Calculated properties

r²SCAN with HSE06's shift predicts that melt-quenched amorphous tin gallium indium oxide (Sn0.57Ga0.35In0.08O1.785) (remark: a learned potential made the glass) has a refractive index at 633 nm of 2.024.
r²SCAN with HSE06's shift gives melt-quenched amorphous indium zinc oxide (In0.55Zn0.45O1.275) (remark: a learned potential made the glass) a refractive index at 633 nm of 2.162.
r²SCAN with HSE06's shift predicts that glassy silicon-carbon-hydrogen (27 at.% Si, 29 at.% C and 44 at.% H, ρ = 2.104 g/cm³) (remark: a learned potential made the glass; this method failed a lab check: refractive index) has a refractive index at 633 nm of 2.178.
r²SCAN with HSE06's shift predicts that melt-quenched amorphous tin indium gallium oxide (Sn0.64In0.31Ga0.05O1.82) (remark: a learned potential made the glass) has a refractive index at 633 nm of 2.085.
r²SCAN with HSE06's shift predicts that amorphous In66Si26Ga8 oxide (remark: a learned potential made the glass) has a refractive index at 633 nm of 1.918.
r²SCAN with HSE06's shift gives melt-quenched amorphous indium gallium tin oxide (In0.48Ga0.39Sn0.13O1.565) (remark: a learned potential made the glass) a refractive index at 633 nm of 2.044.
r²SCAN with HSE06's shift predicts that melt-quenched amorphous BCH (atomic ratio B:C:H = 48:37:15, ρ = 2.249 g/cm³) (remark: a learned potential made the glass; this method failed a lab check: refractive index) has a refractive index at 633 nm of 2.826.
r²SCAN with HSE06's shift gives amorphous Si62Mg17La11Al10 oxynitride with 20% N (remark: a learned potential made the glass) a refractive index at 633 nm of 1.717.
r²SCAN with HSE06's shift predicts that melt-quenched amorphous tin zinc indium oxide (Sn0.38Zn0.35In0.27O1.515) (remark: a learned potential made the glass) has a refractive index at 633 nm of 2.104.
r²SCAN with HSE06's shift gives melt-quenched amorphous Si-B-Al-La-O-N (cation ratio Si:B:Al:La = 72:11:10:7, N/(N+O) = 0.38) (remark: a learned potential made the glass) a refractive index at 633 nm of 1.747.
r²SCAN with HSE06's shift predicts that melt-quenched amorphous In0.53Zn0.36Mg0.11Ox (remark: a learned potential made the glass) has a refractive index at 633 nm of 2.118.
r²SCAN with HSE06's shift predicts that melt-quenched amorphous Zn0.67Ga0.33Ox (remark: a learned potential made the glass) has a refractive index at 633 nm of 1.992.